DFT results

Crystal, Symmetry, System, Theory, Remark, Result
CoNi7Si2Ge2, No. 6, under 10 GPa pressure, TM, -, density of states within about 0.4 eV of the Fermi level 0.448 states/eV per atom
ordered V3Al0.5Ga0.5, No. 115, "(001) in-plane biaxial strain of -1.5%, no out-of-plane cell relaxation", PBEsol, -, "density of states within about 0.4 eV of the Fermi level 1.418 states/eV per atom; spin polarisation near the Fermi level -2.15 %; largest spin moment on one atom 0.107 μB; mean in-plane stress, positive in tension -5.909 GPa"
Re2Sn2S7Se, No. 156, -, LDA (VWN), -, density of states within about 0.4 eV of the Fermi level 0.552 states/eV per atom; spin polarisation near the Fermi level 14.06 %; largest spin moment on one atom 0.608 μB
In5GaAl2N4As4, Pm, on the lattice of In5GaAl2N4P4, r2SCAN, -, density of states within about 0.4 eV of the Fermi level 0.068 states/eV per atom
FePt3Pd12, P4/mmm, on the lattice of FePt3Ni12, PBEsol, doubtful, density of states within about 0.4 eV of the Fermi level 1.111 states/eV per atom; largest spin moment on one atom 2.800 μB
Ni3PdRu4Bi8, No. 164, -, SOGGA, -, density of states within about 0.4 eV of the Fermi level 0.719 states/eV per atom
Si5Se6, No. 12, -, PBEsol, -, density of states within about 0.4 eV of the Fermi level 0.339 states/eV per atom
Hf5Sb4, No. 193, -, HSE06, -, density of states within about 0.4 eV of the Fermi level 0.467 states/eV per atom; shear modulus (Hill average) 51.02 GPa; Young's modulus (Hill average) 134.0 GPa; elastic constant C11 185.6 GPa; elastic constant C12 105.4 GPa; elastic constant C13 67.87 GPa
C20H16Br4FeS8Se8, No. 2, -0.5% axial strain in the [010] direction, r2SCAN+D3(BJ), -, "density of states within about 0.4 eV of the Fermi level 0.110 states/eV per atom; spin polarisation near the Fermi level -38.42 %; largest spin moment on one atom 3.804 μB; energy relative to the unstrained cell -0.003 meV/atom; uniaxial stress, positive in tension -0.057 GPa"
Ni5RuAl6, No. 65, -, vdW-DF3-opt1, -, density of states within about 0.4 eV of the Fermi level 0.465 states/eV per atom
Ti4Ni4GeSi3, No. 6, "[100] axis strained by +1%, remaining dimensions unchanged", PBEsol, -, "density of states within about 0.4 eV of the Fermi level 0.541 states/eV per atom; energy relative to the unstrained cell 1.105 meV/atom; uniaxial stress, positive in tension 2.849 GPa"
Mg2ScNi9, No. 166, -, MS1, -, density of states within about 0.4 eV of the Fermi level 0.830 states/eV per atom; spin polarisation near the Fermi level -30.72 %; largest spin moment on one atom 0.393 μB
Zr3PdNi3Bi4, Pm, -, SOGGA, -, density of states within about 0.4 eV of the Fermi level 0.536 states/eV per atom
Al3SbAs2, No. 164, "P3m1 ordering, 17% unlike pairs", r2SCAN, -, density of states within about 0.4 eV of the Fermi level 0.281 states/eV per atom; energy relative to the P-3m1 order with 33% unlike pairs 5.498 meV/atom
Zn5Ir6Al, Immm, -, vdW-DF-cx, -, density of states within about 0.4 eV of the Fermi level 0.731 states/eV per atom
Li2CaAsP, Fmm2, I4mm order, rev-vdW-DF2, -, density of states within about 0.4 eV of the Fermi level 0.174 states/eV per atom
Ir2Co8Ni, No. 12, -, HSE06, -, density of states within about 0.4 eV of the Fermi level 0.377 states/eV per atom; spin polarisation near the Fermi level -33.87 %; largest spin moment on one atom 2.199 μB
Ge2Pb9C5, No. 160, -, r2SCAN, -, density of states within about 0.4 eV of the Fermi level 0.401 states/eV per atom
LaMoO4, No. 141, same cell size and shape as GdMoO4, PBEsol, -, density of states within about 0.4 eV of the Fermi level 0.492 states/eV per atom; spin polarisation near the Fermi level 51.58 %; largest spin moment on one atom 0.343 μB
Sr2Mg2ZnHg3Si4, Pm, -, PBEsol, -, density of states within about 0.4 eV of the Fermi level 0.202 states/eV per atom; energy relative to the Cm order with 39% unlike pairs -0.228 meV/atom
Ti2Co4GaAl, P4/mmm, P4/mmm order with 100% unlike pairs, r2SCAN, -, density of states within about 0.4 eV of the Fermi level 0.377 states/eV per atom; spin polarisation near the Fermi level 72.62 %; largest spin moment on one atom 0.804 μB
MgPdGa, No. 14, -, HISS, -, density of states within about 0.4 eV of the Fermi level 0.212 states/eV per atom
C10H6As4O4, No. 69, under biaxial strain of +2.4% in the (001) plane, r2SCAN+D3(BJ), -, density of states within about 0.4 eV of the Fermi level 0.050 states/eV per atom
Mg2Pt9Ni, No. 123, -, HISS, -, density of states within about 0.4 eV of the Fermi level 0.616 states/eV per atom
U2Fe3Si, P63/mmc, -, HSE06, -, density of states within about 0.4 eV of the Fermi level 0.693 states/eV per atom
Cd3SnPb2As3Sb3, No. 8, -, r2SCAN+SOC, -, density of states within about 0.4 eV of the Fermi level 0.135 states/eV per atom
IrGa, No. 62, same cell size and shape as IrSi, SCAN, -, density of states within about 0.4 eV of the Fermi level 0.580 states/eV per atom
FePtPd3Ir3, No. 25, all spins aligned parallel, PBEsol, -, density of states within about 0.4 eV of the Fermi level 1.172 states/eV per atom; spin polarisation near the Fermi level 1.35 %; largest spin moment on one atom 2.854 μB
ScAg2O4, No. 88, under biaxial strain of -1% in the (001) plane, r2SCAN, "doubtful: the average over energy may be far from the value at the Fermi level itself, and can even change the other way", density of states within about 0.4 eV of the Fermi level 0.503 states/eV per atom
Ag2CuInS4, No. 39, -, HSE06, -, density of states within about 0.4 eV of the Fermi level 0.501 states/eV per atom
ScMn6Al2Ge4, No. 187, "AFM, alternating (0001) planes", r2SCAN, -, density of states within about 0.4 eV of the Fermi level 0.663 states/eV per atom; largest spin moment on one atom 2.369 μB
MnP-type IrSi, No. 62, -, PBEsol, -, density of states within about 0.4 eV of the Fermi level 0.424 states/eV per atom